{"compound": "TmMn2Sn2", "space_group": "I4/mmm, no. 139", "method": "HSE06", "remark": "doubtful: it relaxed to a cell whose proportions differ from the given one's by over 8%", "computed energy band gap [eV]": 0.00}